DFT results

- ErZn₂(101) surface in Imma, Er-terminated, with Er beneath and, on the other side, terminated by 2 Zn, with 2 Zn beneath: r²SCAN average surface energy of the two slab faces 1.54 J m-2, mean tensile surface stress τ (in-plane average) 0.2 N/m